[LDA] tantalum disulfide [R3̄m, no. 166], at 2 GPa: reflectance at 589 nm = 33.66 %, refractive index at 589 nm = 1.580, extinction coefficient at 589 nm = 1.694, refractive index at 193 nm = 2.474, extinction coefficient at 193 nm = 2.265
[OFR2] YZr₂Au₃ [P4/mmm, no. 123]: reflectance at 589 nm = 51.49 %, refractive index at 589 nm = 1.565, extinction coefficient at 589 nm = 2.515, refractive index at 193 nm = 1.989, extinction coefficient at 193 nm = 2.430
[v2-sregTM] YPd₅Se [P4/mmm, no. 123], ε = +3% along [001], all other strain components zero: reflectance at 589 nm = 52.42 %, refractive index at 589 nm = 3.069, extinction coefficient at 589 nm = 3.040, refractive index at 193 nm = 1.392, extinction coefficient at 193 nm = 1.723
[r2SCAN] Zr₃In [P6₃/mmc, no. 194], in the Ti₃In lattice: reflectance at 589 nm = 59.38 %, refractive index at 589 nm = 3.196, extinction coefficient at 589 nm = 3.724, refractive index at 193 nm = 1.468, extinction coefficient at 193 nm = 1.932
[mBEEF] Tl₂AlF₆ [C2/m, no. 12]: reflectance at 589 nm = 5.429 %, refractive index at 589 nm = 1.278, extinction coefficient at 589 nm = 0.465, refractive index at 193 nm = 1.546, extinction coefficient at 193 nm = 0.347
[r2SCAN] Nb4Fe5Ge [P4/mmm]: reflectance at 589 nm = 54.21 %, refractive index at 589 nm = 3.428, extinction coefficient at 589 nm = 3.215, refractive index at 193 nm = 1.167, extinction coefficient at 193 nm = 2.627
[PBEsol] LiFePb₂O₆ [I4/m, no. 87]: reflectance at 589 nm = 36.05 %, refractive index at 589 nm = 2.237, extinction coefficient at 589 nm = 1.874, refractive index at 193 nm = 1.601, extinction coefficient at 193 nm = 1.612
[G0W0+BSE] Al₂SiO₅ [Pnnm, no. 58], at 4 GPa: reflectance at 589 nm = 5.965 %, refractive index at 589 nm = 1.646, refractive index at 193 nm = 1.817, extinction coefficient at 193 nm = 0.000 [lab value: Al2SiO5 (andalusite, Pnnm) at ambient pressure: refractive index = 1.639 (at 589 nm, mean over directions)]
[TASK] Zr₃Pt₂Si₄ [C2/m, no. 12], biaxially strained by +0.75% in the (010) plane: reflectance at 589 nm = 52.44 %, refractive index at 589 nm = 3.459, extinction coefficient at 589 nm = 3.035, refractive index at 193 nm = 2.006, extinction coefficient at 193 nm = 2.143
[rev-vdW-DF2] AgC₄As₃ [Ima2, no. 46]: reflectance at 589 nm = 44.34 %, refractive index at 589 nm = 3.037, extinction coefficient at 589 nm = 2.351, refractive index at 193 nm = 1.377, extinction coefficient at 193 nm = 1.649
[PBEsol] In₃Ga₂AsSb₄ [Imm2, no. 44]: reflectance at 589 nm = 42.63 %, refractive index at 589 nm = 3.931, extinction coefficient at 589 nm = 1.758, refractive index at 193 nm = 0.706, extinction coefficient at 193 nm = 2.125
[r2SCAN] corundum-type vanadium sesquioxide [R3̄c, no. 167], biaxially strained by -0.5% in the (112̄0) plane: reflectance at 589 nm = 12.15 %, refractive index at 589 nm = 1.783, extinction coefficient at 589 nm = 0.611, refractive index at 193 nm = 2.681, extinction coefficient at 193 nm = 1.072
[HSE06+BSE] InGa4AlN6 [P3], -1% uniaxial strain along [0001]: reflectance at 589 nm = 18.15 %, refractive index at 589 nm = 2.485
[r2SCAN] LaTeO [Cmce, no. 64]: reflectance at 589 nm = 37.11 %, refractive index at 193 nm = 1.953, extinction coefficient at 193 nm = 1.738
[r2SCAN] Nb [Im-3m], +0.8% biaxial strain in the (110) plane: reflectance at 589 nm = 53.63 %, extinction coefficient at 589 nm = 3.139, refractive index at 193 nm = 0.774, extinction coefficient at 193 nm = 2.964 [lab value: unstrained Nb (Im-3m): refractive index = 2.26 (at 472 nm, bulk sample)]
[HSE06] Ca₃In₂O₆ [I4/mmm, no. 139], at 12 GPa: reflectance at 589 nm = 9.819 %, refractive index at 589 nm = 1.913, extinction coefficient at 589 nm = 0.000, refractive index at 193 nm = 2.280, extinction coefficient at 193 nm = 0.305